Task: estimate the PBEsol result for HfNF (F-43m).
Answer: lowest zone-centre optic mode frequency (negative when imaginary) 256.2 cm^-1, orientationally averaged electronic relative permittivity εr,∞ 6.068, directionally averaged long-wavelength refractive index 2.463 and signed birefringence (nε − nω) 0.000